Compound; Space group; System; Functional; Result
C₁₀H₈N₂; P2₁/c, #14; +3% strain applied along the [001] axis; rVV10; "energy relative to the unstrained structure 0.199 meV per atom; σ (uniaxial, tension positive) 0.247 GPa"
BeMg3S2Se2; R3m; -1.5% biaxial strain in the (10-10) plane; PET-OMAD-S (machine-learned potential); "energy relative to the unstrained structure 2.603 meV per atom; mean in-plane stress σ∥ (positive = tensile) -1.275 GPa"